1. reaction 2 Mo(C6H6)2(g) + 1/2 (CH3)2NNH2(g) → Mo2N(s) + 4 C6H6(g) + CH4(g): rev-vdW-DF2 (remark: this method missed its lab check, putting depositions too far uphill) electronic energy of reaction -4.94 eV, Gibbs free energy of reaction at 200 °C and 1 bar partial pressure of each gas -6.89 eV, Gibbs free energy of reaction at 300 °C and 1 bar partial pressure of each gas -7.27 eV, Gibbs free energy of reaction at 400 °C and 1 bar partial pressure of each gas -7.65 eV
2. a-In-Ga-O (cation ratio In:Ga = 1:2), Ga atom (with a share of the trapped electrons; neighbours O at 1.88, 1.99, 2.03 and 2.08 Å; nearest metal In at 2.74 Å; 1.72 Å from the defect) at an O vacancy (charge 0; the missing O was bonded to 1 In and 2 Ga; nearest metals In at 1.6 Å, Ga at 1.7 Å, Ga at 2.4 Å, Ga at 3.2 Å and Ga at 3.7 Å): DFT (r2SCAN) (remark: a learned potential made the glass) increase in s-electron count within the atomic sphere relative to the same atom without the defect 0.09